r2SCAN predicts that Ga2 Mo5 (Pmmm) (no spin) has a mean atomic volume of 15.0 Å³/atom.
r2SCAN gives Ba2La2NbAs5 (C2) a mean atomic volume of 30.1 Å³/atom.